First-principles data

Crystal; Symmetry; System; Method; Remark; Result
intermetallic Ti3Ga3Al2; Pmmm, No. 47; -; PBEsol; -; lowest Γ-point phonon frequency excluding acoustic modes (imaginary reported as negative) 114.2 cm-1
strontium silver fluoride SrAg6F8; R-3, No. 148; -; PET-MAD-S 1.6 (machine-learned potential); -; lowest Γ-point phonon frequency excluding acoustic modes (imaginary reported as negative) 46.41 cm-1
niobium silicide Nb3Si2; P4/mbm, No. 127; -1% biaxial strain in the (110) plane; PBEsol; -; calculated energy band gap 0.0 eV
chalcopyrite AGS; -; +1.2% biaxial strain in the (100) plane; r²SCAN; -; electron effective mass 0.18 m_e
intermetallic Mo5Pd; Cmmm, No. 65; -; r²SCAN; -; atomic volume 16 Å³ per atom
hexagonal strontium nickelate; P6_3/mmc, No. 194; -; AM05; -; electron effective mass 1.24 m_e
SiSbTe3; P1, No. 1; -; PET-OMat-S (machine-learned potential); doubtful: it includes the strain energy of another functional's geometry; E − E(Cm order, 33% unlike pairs) -0.887 meV atom⁻¹
intermetallic Cu2Pd2In3Sn; Pmm2, No. 25; -; LDA; doubtful: it includes the strain energy of another functional's geometry; E_form -0.2 eV atom⁻¹
intermetallic NiRh3Co4; P4mm, No. 99; -; PBEsol+DMFT; -; "largest long-lived d-shell local moment in the paramagnetic state 0.921 Bohr magnetons; maximum instantaneous local moment of a d shell 1.678 Bohr magnetons; quasiparticle mass enhancement 2.213"
Ru2Al3; I4/mmm; +0.75% uniaxial strain along [100]; HSE06; -; calculated energy band gap 0.0 eV
strontium copper oxide Sr2Cu3O5; Immm, No. 71; +0.75% shear strain between [010] and [001]; PET-OMat-S (machine-learned potential); -; "E_strain 0.182 meV atom⁻¹; shear component of the stress tensor 0.590 GPa"
thallium yttrium bismuth sulfide Tl2YBiS4; Imma, No. 74; -; PBEsol; -; E_form -0.9 eV atom⁻¹
manganese iron carbide Mn5FeC2; Pmn2_1, No. 31; at 4 GPa; r²SCAN; -; "maximum distance from C to its first-shell neighbors 1.997 Å; ΔV/V -1.127 %"
potassium iridium sulfide KIrS2; P6_3/mmc, No. 194; -; HSE06; -; electron effective mass 0.40 m_e
Ti2Nb2WRu3; P4/mmm; -; MACE-MPA-0 (machine-learned potential); -; atomic volume 16 Å³ per atom
PtSSe; R-3m, No. 166; R-3m order with 38% unlike pairs; GFN1-xTB (tight binding); -; D(E) averaged from about 0.4 eV below to about 0.4 eV above EF 0.199 states/eV per atom
intermetallic CoPd2; Cmcm, No. 63; -; r²SCAN; -; atomic volume 14 Å³ per atom
PbMg2Se2Te; P3m1, No. 156; -; HSE06; -; calculated Eg (direct) 1.982 eV
intermetallic Ni3Ir4; I4/mmm, No. 139; -; SOGGA; doubtful: it includes the strain energy of another functional's geometry; E_form 0.0 eV atom⁻¹
antifluorite dirubidium oxide; -; -; LDA; -; "Hill-averaged shear modulus GH 11.97 GPa; aggregate Young's modulus Y (VRH) 32.10 GPa; elastic stiffness coefficient c11 75.15 GPa; elastic stiffness coefficient c12 12.94 GPa; elastic stiffness coefficient c44 5.50 GPa"
ordered Cd0.5Hg0.5Te0.75S0.25; P1, No. 1; -3% uniaxial strain along [001]; HSE06; -; "a-axis lattice constant 6.473 Å; b-axis length 6.215 Å; lattice constant c 7.865 Å; ρ 6.643 g/cm^3; average nearest-neighbor distance 2.673 Å; smallest first-neighbour distance of tellurium 2.805 Å"
ordered Mg0.6Hg0.2Zn0.2S; R3m, No. 160; -; HSE06; -; "a-axis lattice constant 4.005 Å; lattice constant c 49.08 Å; ρ 3.648 g/cm^3; average nearest-neighbor distance 2.431 Å; smallest first-neighbour distance of magnesium 2.440 Å; maximum distance from Mg to its first-shell neighbors 2.453 Å"
Pd3Co5; Pmm2; -; PBEsol; -; "D(E) averaged from about 0.2 eV below to about 0.2 eV above EF 0.867 states/eV per atom; near-EF spin polarization -68.76 %; largest local spin magnetic moment μ_spin 1.862 Bohr magnetons"
molybdenum hemicarbide; P-31m, No. 162; -; LAK; -; D(E) averaged from about 0.2 eV below to about 0.2 eV above EF 0.614 states/eV per atom